Simulation summary

Calculations on the reaction O-H* + Ni(dmap)2 → O-Ni(dmap)* + Hdmap (Ni(dmap)2 = bis(1-dimethylamino-2-propoxo)nickel) at a full inhibitor layer of (dimethylamino)trimethylsilane (bound by SiMe3(NMe2) + H* → SiC3H9* + C2H7N; 0.7 per nm²) on SiOCH model surface of methylated a-SiO$_2$ (2.8 Si-CH$_3$/nm², 1.4 OH/nm²) (simulation cell cross-section 1.45 nm²) with HSE06-D3(BJ)//r2SCAN+rVV10 (remark: not checked against measurements; an unconfirmed saddle; one patch of a glass that a learned potential made; the slab may have a lower form) yield a transition-state energy (relative to the separated reactants) of -0.44 eV, an activation barrier (from the adsorbed state) of 0.54 eV and a shift of the transition-state energy by the inhibitor (inhibited less uninhibited surface, each at its best site) of 0.76 eV.
Calculations on the reaction [C7H5O2]* + MoCl5 → Cl* + [C7H5O2]MoCl4* at a full inhibitor layer of benzoic acid (bound by PhCOOH → C7H5O2* + ½ H2; 5.6 per nm²) on clean (100)-oriented TiN surface (simulation cell cross-section 1.78 nm²) with optB88-vdW//r2SCAN+rVV10 (remark: not checked against measurements; from a constrained structure, not a true saddle; its electronic state is in doubt) yield a transition-state energy (relative to the separated reactants) of 7.92 eV.
With r2SCAN+rVV10, we obtain for the reaction Hf(NMe2)4 → Hf(NMe2)3* + NMe2* (Hf(NMe2)4 = tetrakis(dimethylamido)hafnium) at a full inhibitor layer of butylsilane (bound by SiH3(nBu) → SiC4H10* + H2; 6.3 per nm²), less one molecule per cell, on bare Ru(0001) (1.57 nm² cell) (remark: not checked against measurements; a surface atom is drawn up, over an unknown barrier; from a constrained structure, not a true saddle; the reference layer relaxed to a lower form) a transition-state energy (relative to the separated reactants) of 5.90 eV, an activation barrier (from the adsorbed state) of 6.52 eV and a shift of the transition-state energy by the inhibitor (inhibited less uninhibited surface, each at its best site) of 9.09 eV.
Calculations on the reaction HfCl4 → HfCl3* + Cl* at a full inhibitor layer of butanoic acid (bound by nPrCOOH + OH* → C4H7O2* + H2O; 5.0 per nm²) on a-HfO$_2$ (6.7 OH/nm²) (simulation cell cross-section 1.19 nm²) with ωB97M-V//r2SCAN+rVV10 (remark: not checked against measurements; one patch of a glass that a learned potential made; the inhibitors move aside, over an unknown barrier; the top may be a constrained point on the way into the layer; the top of the way in, as none of the reaction's own was located) yield a transition-state energy (relative to the separated reactants) of 0.18 eV and a shift of the transition-state energy by the inhibitor (inhibited less uninhibited surface, each at its best site) of 2.73 eV.
Calculations on the reaction [C6H6N]* + TiI4 → I* + [C6H6N]TiI3 at a full inhibitor layer of aniline (bound by aniline → C6H6N* + ½ H2; 5.4 per nm²), less one molecule per cell, on clean Cu(111) (simulation cell cross-section 1.48 nm²) with optB88-vdW//r2SCAN+rVV10 (remark: not checked against measurements; a lower path may exist; from a constrained structure, not a true saddle) yield a transition-state energy (relative to the separated reactants) of 1.91 eV and an activation barrier (from the adsorbed state) of 2.56 eV.
Calculations on the reaction [C4H9S]* + MoCl5 → Cl* + [C4H9S]MoCl4 at a full inhibitor layer of butanethiol (bound by BuSH → C4H9S* + ½ H2; 6.1 per nm²), less one molecule per cell, on clean W(110) (simulation cell cross-section 1.48 nm²) with rev-vdW-DF2//r2SCAN+rVV10 (remark: not checked against measurements; from a constrained structure, not a true saddle; the reference layer relaxed to a lower form; the top may be a constrained point on the way into the layer) yield a transition-state energy (relative to the separated reactants) of -0.54 eV.
Calculations on the reaction Ru(PhEt)(Et-chd) → Ru(PhEt)* + Et-chd (Ru(PhEt)(Et-chd) = (1-ethyl-1,4-cyclohexadiene)(ethylbenzene)ruthenium) on wurtzite-type CoO(0001) surface with a bridging OH coverage of 5.7 nm⁻² (model of the native oxide of Co) (simulation cell cross-section 1.40 nm²) with optB88-vdW//r2SCAN+rVV10 (remark: r2SCAN+rVV10 missed its lab check on barriers; a lower path may exist; this method nearly closes the oxide's gap) yield a transition-state energy (relative to the separated reactants) of -0.12 eV.
With ωB97M-V//r2SCAN+rVV10, we obtain for the reaction N-H* + Hf(NMe2)4 → N-Hf(NMe2)3* + HNMe2 (Hf(NMe2)4 = tetrakis(dimethylamido)hafnium) at a full inhibitor layer of octylphosphonic acid (bound by OctPO3H2 + NH2* → PC8H18O3* + NH3; 4.3 per nm²) on NH$_2$/NH-terminated amorphous Si$_3$N$_4$ (4.3 NH$_2$/nm², 4.3 NH/nm²) (simulation cell cross-section 1.16 nm²) (remark: not checked against measurements; from a constrained structure, not a true saddle; its edge-sharing tetrahedra may be unusually reactive; one patch of a glass that a learned potential made; other bonds change too; the slab has a lower form) a transition-state energy (relative to the separated reactants) of 11.53 eV, an activation barrier (from the adsorbed state) of 12.25 eV and a shift of the transition-state energy by the inhibitor (inhibited less uninhibited surface, each at its best site) of 12.52 eV.
With HSE06-D3(BJ)//r2SCAN+rVV10, we obtain for the reaction O-H* + InCp → O-In* + CpH (InCp = (cyclopentadienyl)indium) at a full inhibitor layer of aniline (bound by aniline + OH* → C6H6N* + H2O; 4.5 per nm²) on a-Al$_2$O$_3$ (7.2 OH/nm²) (simulation cell cross-section 1.11 nm²) (remark: not checked against measurements; one patch of a glass that a learned potential made; the slab has a lower form) a transition-state energy (relative to the separated reactants) of 1.69 eV, an activation barrier (from the adsorbed state) of 2.04 eV, a shift of the transition-state energy by the inhibitor (inhibited less uninhibited surface, each at its best site) of 1.83 eV, a reaction energy (from the separated reactants to the adsorbed products) of 0.02 eV and a reaction energy (from the separated reactants to the separated products) of 0.36 eV.
Calculations on the reaction [C4H9S]* + Hf(NMe2)4 → NMe2* + [C4H9S]Hf(NMe2)3 (Hf(NMe2)4 = tetrakis(dimethylamido)hafnium) at a full inhibitor layer of butanethiol (bound by BuSH → C4H9S* + ½ H2; 7.0 per nm²) on bare Rh(111) (0.99 nm² cell) with optB88-vdW//r2SCAN+rVV10 (remark: not checked against measurements; a surface atom is drawn up, over an unknown barrier; an inhibitor lifts off the surface, over an unknown barrier; from a constrained structure, not a true saddle; its electronic state is in doubt; r2SCAN+rVV10's magnetism here may be an artefact) yield a transition-state energy (relative to the separated reactants) of 2.71 eV and an activation barrier (from the adsorbed state) of 3.45 eV.
With r2SCAN+rVV10, we obtain for the reaction O-H* + Hf(NMe2)4 → O-Hf(NMe2)3* + HNMe2 (Hf(NMe2)4 = tetrakis(dimethylamido)hafnium) on hydroxylated hexagonal La2O3(0001), with 10.0 OH per nm² (1.20 nm² cell) (remark: this method missed its lab check on barriers; a lower path may exist; other bonds change too; the slab has a lower form; the surface has many forms, and lower ones may exist) a transition-state energy (relative to the separated reactants) of -1.73 eV.
With optB88-vdW//r2SCAN+rVV10, we obtain for the reaction [C4H9S]* + HfCl4 → Cl* + [C4H9S]HfCl3* at a full inhibitor layer of butanethiol (bound by BuSH → C4H9S* + ½ H2; 5.0 per nm²), less one molecule per cell, on Mo(110) with a (2×1) array of threefold-coordinated O adatoms at a coverage of 0.5 ML (simulation cell cross-section 1.82 nm²) (remark: not checked against measurements; the reference layer relaxed to a lower form; the top may be a constrained point on the way into the layer) a transition-state energy (relative to the separated reactants) of -0.32 eV.
With r2SCAN+rVV10, we obtain for the reaction MoO2Cl2 → MoO2Cl* + Cl* at a full inhibitor layer of bis(dimethylamino)dimethylsilane (bound by SiMe2(NMe2)2 → SiC4H12N* + C2H6N*; 1.3 per nm²), less one molecule per cell, on bare cubic TaN(100), distorted (1.54 nm² cell) (remark: not checked against measurements; its electronic state is in doubt; the ideal slab's distortion is peculiar to this cell) a transition-state energy (relative to the separated reactants) of -6.36 eV and a shift of the transition-state energy by the inhibitor (inhibited less uninhibited surface, each at its best site) of -0.44 eV.